Simulation summary

crystal & system & functional & remark & result \\
\hline
otherwise adsorbate-free Si(001)(2×1) & band of the bend of GeH bonded to three Si (2 modes per cell) at the reacting site before the step Cl* + H* → HCl(g) (at the two atoms of one dimer (Si-Cl and Ge-H)), 2.4 nm² per periodic cell & DFT (PBEsol) & not checked against measurements; rough, from few k-points & infrared intensity (per cell, summed over both in-plane directions) 400 km/mol \\
a-SiO$_2$ surface at a coverage of 4.1 OH/nm² & band of the Si-O stretch of OH bonded to Si (mixed with the motion of the slab's own bonds; bend of OH bonded to Si; one mode per cell) at the reacting site after the step O-H* + O-SiCl3* → (O)2SiCl2* + HCl (earlier: SiCl4 binds at O-H and loses Cl as HCl), 1.5 nm² per periodic cell & DFT (PBEsol) & not checked against measurements; one small patch, and a learned potential made the glass; the product may have lower forms; rough, from few k-points & infrared intensity (per cell, summed over both in-plane directions) 310 km/mol \\
(0001)-oriented β-Si$_3$N$_4$ with 6.0 NH$_2$ and 6.0 NH surface species per nm² & band of the wag of NH2 bonded to Mo and Si (mixed with the twist of NH2 bonded to Mo and Si; one mode per cell) at the reacting site after the step Mo(CO)6 → Mo(CO)5* + CO, 1.5 nm² per periodic cell & rev-vdW-DF2 & not checked against measurements; the product may have lower forms & infrared intensity (per cell, field normal to the surface) 41 km/mol \\
bare Ru(0001) & band of the Si-C stretch of CH3 bonded to Si (mixed with the rock of CH3 bonded to Ru and Si; one mode per cell) at the reacting site before the step Cl* + SiMe3* → SiMe3Cl (earlier: SiMe3Cl dissociates at its bond to Cl), 1.0 nm² cell & r²SCAN+rVV10 & not checked against measurements & infrared intensity (per cell, field normal to the surface) 2.4 km/mol \\
hydroxylated monoclinic HfO2(-111), with 2.3 terminal OH and 2.3 bridging OH per nm² & band of the bend of OH bonded to two Hf (the higher in wavenumber of 2 such; 2 modes per cell) at the reacting site before the step O-H* + HfCl4 → O-HfCl3* + HCl, 1.3 nm² cell & DFT (PBEsol) & not checked against measurements & infrared intensity (per cell, field normal to the surface) 0.7 km/mol \\
(10-10) face of AlN whose topmost Al atoms each carry one NH$_2$ and whose topmost N atoms each carry one H & band of the C-C stretch of CH3 bonded to C (mixed with the rock of CH3 bonded to C; one mode per cell) at the reacting site after the step N-H* + Hf(NEtMe)4 → N-Hf(NEtMe)3* + HNEtMe, 0.9 nm² per periodic cell & DFT (PBEsol) & not checked against measurements; the product may have lower forms & infrared intensity (per cell, field normal to the surface) 0.0 km/mol \\
hydroxylated α-Al2O3(0001), with 15.3 bridging OH per nm² & band of the O-C stretch of CH3 bonded to O (the lower in wavenumber of 2 such; 2 modes per cell) at the reacting site after the step O-H* + Hf(OMe)4 → O-Hf(OMe)3* + MeOH, 1.4 nm² cell & r²SCAN+rVV10 & not checked against measurements; the product may have lower forms & infrared intensity (per cell, field normal to the surface) 68 km/mol \\
(2×1)-reconstructed Ge(100) surface with each dimer capped by one SH and one H and all SH on the same side of the row & band of the S-H stretch of SH bonded to Ge (4 modes per cell), 1.3 nm² per periodic cell & rev-vdW-DF2 & not checked against measurements & infrared intensity (per cell, field normal to the surface) 0.3 km/mol \\
clean Si0.75Ge0.25(001)-2×1 & band of the antisymmetric Ge-H stretch of GeH3 bonded to Si (one mode per cell) at the reacting site after the step GeH4(g) → GeH3* + H* (at the two atoms of one dimer (bare Si and bare Si)), 2.4 nm² per periodic cell & DFT (PBEsol) & not checked against measurements; the product may have lower forms & infrared intensity (per cell, field normal to the surface) 0.0 km/mol \\
(10-10) face of GaN whose topmost Ga atoms each carry one OH and whose topmost N atoms each carry one H & band of the O-H stretch of weakly hydrogen-bonded OH bonded to Ga (6 modes per cell), 1.0 nm² per periodic cell & r²SCAN+rVV10 & not checked against measurements & infrared intensity (per cell, field normal to the surface) 56 km/mol \\